LDA+SOC gives fcc Cu a density of states N(E) averaged over approximately EF ± 0.4 eV of 0.296 states/eV per atom.
r2SCAN gives monoclinic Pb₂Si₇Ge (space group No. 8) a density of states N(E) averaged over approximately EF ± 0.4 eV of 0.098 states/eV per atom and an energy of mixing ΔE_mix (reference states: PbSi₄ and PbGe₄, both in space group Imm2) of -5.040 meV atom⁻¹.
optB88-vdW gives Br substituting for Te (site 2 of 5) in Pt4S3Te5 (space group P3m1) (1 in 20) a density of states N(E) averaged over approximately EF ± 0.4 eV of 0.362 states/eV per atom.
TM gives a Zr-on-La substitution (Zr_{La}) (15-fold site) in orthorhombic La₃AlO (space group No. 63) (1 out of 18) a density of states N(E) averaged over approximately EF ± 0.4 eV of 0.839 states/eV per atom.
HSE06 predicts that orthorhombic SrCu₂O₃ (space group No. 59) has a density of states N(E) averaged over approximately EF ± 0.4 eV of 0.230 states/eV per atom.
r2SCAN predicts that monoclinic CuPtCo₂O₄ (space group No. 10) has a density of states N(E) averaged over approximately EF ± 0.4 eV of 0.239 states/eV per atom and an energy of mixing ΔE_mix (reference states: PtCoO₂ and CuCoO₂, both in space group R3̄m) of 27.18 meV atom⁻¹.
r2SCAN gives a neutral Mo-on-W antisite (Mo_{W}) (site 1 of 2) in trigonal NbW₂MoTe₈ (space group No. 156) (36-atom supercell) a density of states N(E) averaged over approximately EF ± 0.4 eV of 0.303 states/eV per atom.
HSE03 gives the neutral N interstitial (Nᵢ) in cubic K₂HfTaO₆ (space group No. 225) (40-atom supercell) a density of states N(E) averaged over approximately EF ± 0.4 eV of 0.197 states/eV per atom.
r2SCAN predicts that an Au-on-Mo substitution (Au_{Mo}) in trigonal Mo₂C (space group No. 162) (dopant: Au, 5.56%) has a density of states N(E) averaged over approximately EF ± 0.4 eV of 0.571 states/eV per atom.
HSE06 gives hexagonal TaIrCo (space group No. 194) a density of states N(E) averaged over approximately EF ± 0.4 eV of 0.501 states/eV per atom, a shear modulus (VRH average) of 151.0 GPa, an aggregate Young's modulus Y (VRH) of 390.2 GPa, an elastic constant C11 of 546.4 GPa, an elastic constant C12 of 253.8 GPa and an elastic constant C13 of 159.1 GPa.
SCAN predicts that tetragonal Ti₂Rh (space group No. 139) has a density of states N(E) averaged over approximately EF ± 0.4 eV of 0.569 states/eV per atom.
r2SCAN gives a neutral Mn-on-Fe antisite (Mn_{Fe}) in cubic CuMnFe₄O₈ (space group No. 216) (28-atom supercell) a density of states N(E) averaged over approximately EF ± 0.4 eV of 0.408 states/eV per atom, a spin polarisation of the electronic states near the Fermi level of 46.31 %, a M_tot per cell of 46.77 μB and a maximum local spin moment of 4.154 μB.
r2SCAN predicts that Mg substituting for Cu in CaCu2O3 (space group Pmmn) (1 in 16) has a density of states N(E) averaged over approximately EF ± 0.4 eV of 0.287 states/eV per atom.
r2SCAN predicts that a neutral Sn vacancy defect (Vac_{Sn}) in tetragonal Ti₂ZnSn (space group No. 123) (32-atom supercell) has a density of states N(E) averaged over approximately EF ± 0.4 eV of 0.840 states/eV per atom.
HSE06+D3(BJ) predicts that trigonal Mo₂V₂S₇Se (space group No. 156) has a density of states N(E) averaged over approximately EF ± 0.4 eV of 0.035 states/eV per atom, a spin polarisation of the electronic states near the Fermi level of 30.02 % and a maximum local spin moment of 1.097 μB.
PBEsol predicts that RhSn4 (space group I41/acd) (remark: doubtful) has a density of states N(E) averaged over approximately EF ± 0.4 eV of 0.386 states/eV per atom.
rVV10 gives Zr substituting for Nb in 1T-NbSe2 (space group P-3m1) (11.1% Zr) a density of states N(E) averaged over approximately EF ± 0.4 eV of 0.565 states/eV per atom.
PBEsol gives a neutral Mo vacancy defect (Vac_{Mo}) (next to 12 Al) in rhombohedral Mo₂PtAl₉ (space group No. 146) (48-atom supercell) a density of states N(E) averaged over approximately EF ± 0.4 eV of 0.448 states/eV per atom.
r2SCAN predicts that ScAgCuIn (space group F-43m) has a density of states N(E) averaged over approximately EF ± 0.4 eV of 0.364 states/eV per atom.
LDA (VWN) predicts that Ac (space group Fm-3m) has a density of states N(E) averaged over approximately EF ± 0.4 eV of 1.679 states/eV per atom.
vdW-DF-cx predicts that a La-on-Sc substitution (La_{Sc}) (14-fold site) in orthorhombic Sc₃CAs (space group No. 63) (dopant: La, 5.56%) has a density of states N(E) averaged over approximately EF ± 0.4 eV of 0.780 states/eV per atom.
HSE12s predicts that a neutral Ti-on-Zr antisite (Ti_{Zr}) (site 3 of 3) in monoclinic Zr₅TiN₆ (space group No. 12) (36-atom supercell) has a density of states N(E) averaged over approximately EF ± 0.4 eV of 0.337 states/eV per atom.
rev-vdW-DF2 gives a Bi-on-Se substitution (Bi_{Se}) (site 2 of 6) in trigonal HfPt₃Se₆Te₂ (space group No. 156) (1 out of 18) a density of states N(E) averaged over approximately EF ± 0.4 eV of 0.306 states/eV per atom.
vdW-DF2 gives tetragonal Pt₁₂Pd₃Ga (space group No. 123) a density of states N(E) averaged over approximately EF ± 0.4 eV of 1.258 states/eV per atom.